According to DFT-r2SCAN, orthorhombic SnNi2Lu6 in Immm has a 5s-projected electron count per Sn site in the occupied bands of 1.3, a band center ε_5s − E_F of occupied Sn states of -8.02 eV, a 5p-projected electron count per Sn site in the occupied bands of 3.1 and a band center ε_5p − E_F of occupied Sn states of -2.72 eV. At the r²SCAN+rVV10 level, monoclinic C13H19AlCl2N2 in C2/c shows a 2p-projected electron count per N site in the occupied bands of 3.8, a DOS-weighted average of E − E_VBM over occupied N 2p states of -3.91 eV, a 1s-projected electron count per H site in the occupied bands of 0.7, a DOS-weighted average of E − E_VBM over occupied H 1s states of -4.70 eV, a 3p-projected electron count per Al site in the occupied bands of 0.8 and a DOS-weighted average of E − E_VBM over occupied Al 3p states of -3.41 eV. At the r²SCAN+rVV10 level, orthorhombic Y4SbAs2 in Cmcm shows a 4d-projected electron count per Y site in the occupied bands of 2.1, a 5s-projected electron count per Sb site in the occupied bands of 1.5, a band center ε_5s − E_F of occupied Sb states of -9.78 eV, a 5p-projected electron count per Sb site in the occupied bands of 3.9, a band center ε_5p − E_F of occupied Sb states of -2.95 eV and a 4s-projected electron count per As site in the occupied bands of 1.5. At the r²SCAN+U level, trigonal PuMg2Cs3Br9 in P-3m1 shows a 5p-projected electron count per Cs site in the occupied bands of 6.0, a DOS-weighted average of E − E_VBM over occupied Cs 5p states of -10.42 eV, a 6d-projected electron count per Pu site in the occupied bands of 1.1, a DOS-weighted average of E − E_VBM over occupied Pu 6d states of -5.36 eV, a 5f-projected electron count per Pu site in the occupied bands of 6.0 and a DOS-weighted average of E − E_VBM over occupied Pu 5f states of -0.37 eV. At the DFT-r2SCAN level, rhombohedral Rh3Pr2Ge in R-3m shows a 5d-projected electron count per Pr site in the occupied bands of 2.2, a band center ε_5d − E_F of occupied Pr states of -2.73 eV, a 4d-projected electron count per Rh site in the occupied bands of 8.4, a band center ε_4d − E_F of occupied Rh states of -2.51 eV, a 4s-projected electron count per Ge site in the occupied bands of 1.3 and a band center ε_4s − E_F of occupied Ge states of -9.50 eV. According to r²SCAN+rVV10, orthorhombic VAgRb2Te4 in Fddd has a 5s-projected electron count per Te site in the occupied bands of 1.8, a DOS-weighted average of E − E_VBM over occupied Te 5s states of -10.54 eV, a 5p-projected electron count per Te site in the occupied bands of 4.7 and a DOS-weighted average of E − E_VBM over occupied Te 5p states of -1.94 eV. According to r²SCAN+rVV10, Ba3Ag2Zn2Sb4 in P-3m1 has a 5p-projected electron count per Ba site in the occupied bands of 6.0, a band center ε_5p − E_F of occupied Ba states of -13.92 eV, a 4d-projected electron count per Ag site in the occupied bands of 9.9, a band center ε_4d − E_F of occupied Ag states of -5.13 eV, a 3d-projected electron count per Zn site in the occupied bands of 10 and a band center ε_3d − E_F of occupied Zn states of -7.59 eV. At the DFT-r2SCAN level, orthorhombic Rh6V5Si in Immm shows a 3d-projected electron count per V site in the occupied bands of 3.8, a band center ε_3d − E_F of occupied V states of -2.20 eV, a 4d-projected electron count per Rh site in the occupied bands of 8.3, a band center ε_4d − E_F of occupied Rh states of -3.48 eV, a 3p-projected electron count per Si site in the occupied bands of 2.9 and a band center ε_3p − E_F of occupied Si states of -4.78 eV. According to DFT-r2SCAN, rhombohedral Ti5La4Ba2O18 in R3m has a 5p-projected electron count per Ba site in the occupied bands of 5.9, a DOS-weighted average of E − E_VBM over occupied Ba 5p states of -9.73 eV, a 5d-projected electron count per La site in the occupied bands of 1.1, a DOS-weighted average of E − E_VBM over occupied La 5d states of -2.62 eV, a 4f-projected electron count per La site in the occupied bands of 0.2 and a DOS-weighted average of E − E_VBM over occupied La 4f states of -1.65 eV. At the r²SCAN+rVV10 level, tetragonal ordered TlI0.5Br0.5 in P4/mmm shows a 6s-projected electron count per Tl site in the occupied bands of 2.0, a DOS-weighted average of E − E_VBM over occupied Tl 6s states of -4.26 eV, a 6p-projected electron count per Tl site in the occupied bands of 0.9, a 5p-projected electron count per I site in the occupied bands of 5.2, a DOS-weighted average of E − E_VBM over occupied I 5p states of -1.99 eV and a 4p-projected electron count per Br site in the occupied bands of 5.4. According to DFT-r2SCAN, hexagonal InIrGd in P-62m has a 5d-projected electron count per Gd site in the occupied bands of 2.1, a band center ε_5d − E_F of occupied Gd states of -2.63 eV, a 4f-projected electron count per Gd site in the occupied bands of 7.1, a band center ε_4f − E_F of occupied Gd states of -5.06 eV, a 5d-projected electron count per Ir site in the occupied bands of 8.2 and a band center ε_5d − E_F of occupied Ir states of -2.30 eV. According to DFT-r2SCAN, rhombohedral Ir3GdRa4O12 in R-3m has a 5d-projected electron count per Gd site in the occupied bands of 1.5, a band center ε_5d − E_F of occupied Gd states of -4.02 eV, a 4f-projected electron count per Gd site in the occupied bands of 7.1, a band center ε_4f − E_F of occupied Gd states of -3.32 eV, a 5d-projected electron count per Ir site in the occupied bands of 6.6 and a band center ε_5d − E_F of occupied Ir states of -4.17 eV.